r2SCAN+rVV10 predicts that the ligand transfer F* + AlCl3 → Cl* + AlFCl2, which hands Cl to a top Hf atom (originally bonded to 6 F) on HfF₄(100) (1.52 nm² cell) has a length of the new Cl-Hf bond in the product of 2.30 Å.